Calculations on MgCdS2 [P-4m2, No. 115] (bands: hse06, direction: fastest, kelvin: 300, field: 100, length: 50) with ensemble Monte Carlo (on r²SCAN's valleys corrected by HSE06) yield an electron peak velocity v_peak of 1.88 10⁷ cm/s, an electric field to reach 90% of the maximum electron drift velocity of 87 kV/cm, an electron peak-velocity field of 110 kV/cm, a percentage fall in electron velocity from its maximum on doubling the field of 32 %, an electron vd (100 kV/cm) of 1.83 10⁷ cm/s and an electron ⟨E⟩ at 100 kV/cm of 0.311 eV.
With DFT-r2SCAN, we obtain for Li2Pd2Be [Pm, No. 6] a modulus of rigidity of 34 GPa and a Young's modulus E of 90 GPa.
Calculations on the (107) surface of MoSi2-type Zr2Pd [I4/mmm] with DFT-r2SCAN yield a work function of 3.73 eV.
Calculations on Mg2SnO4 (magnesium orthostannate) [Pbam, No. 55] with G0W0 from r²SCAN (with r²SCAN's spin-orbit coupling added) yield a theoretical spin-orbit-corrected G0W0 minimum direct gap of 5.81 eV and a theoretical G0W0+SOC direct–fundamental gap difference of 0.10 eV.
Calculations on Ag3NbO4 [P-1, No. 2] with DFT-r2SCAN yield a volume per atom of 14.4 Å³ per atom.
With DFT-r2SCAN, we obtain for NaMoO2 [R-3m, No. 166] a theoretical band gap Eg of 0.00 eV.
Calculations on Sr3Al2Si3O12 [Ia-3d, No. 230] with DFT-r2SCAN yield a modulus of rigidity of 96 GPa and a Young's modulus E of 240 GPa.
With r²SCAN+rVV10, we obtain for Re4Te5S3 [R3m, No. 160] a ρ_calc of 9.27 g/cc and a cohesive energy (E_coh) of 4.74 eV atom⁻¹.